At the rev-vdW-DF2 level, Ru(CH2CHCHCH2)* + O* → Ru* + CH2CHCHCH2O* on Ru(10-11) (remark: this method missed its lab check; only an estimate, as no saddle converged) shows an activation barrier with respect to the separately adsorbed reactants of 1.87 eV.
At the rev-vdW-DF2 level, the reaction cyclo[CH(O)CH2CH2CHCHCH]* + O* → cyclo[CH(O)CH2CHCHCHCH]* + OH* on Mo(110) (remark: this method missed its lab check) shows an activation barrier with respect to the separately adsorbed reactants of 1.44 eV.